Computed values

Calculations on PbCd4Se5 in I4/mmm with EV93 yield an electronic density of states near the Fermi level (within about 0.2 eV) of 0.079 states/eV per atom.